Simulation summary

optB88-vdW//rev-vdW-DF2 predicts that acac loss from adsorbed AlH(acac), giving AlH* + acac*, on Ru(0001) (acac: acetylacetonate) (remark: this method puts whole depositions too far uphill) has an energy change of the surface reaction, each species adsorbed on its own of 1.11 eV.
rev-vdW-DF2 predicts that HI* dissociation into H* and I* on O-covered Mo(110) (10.7 O atoms nm⁻²) (in-plane cell area 1.12 nm²) (remark: not checked against measurements; the layer rearranges into a lower form than its reference; the layer has a lower arrangement that the search missed) has an energy change of the surface reaction, each species adsorbed on its own of -1.76 eV.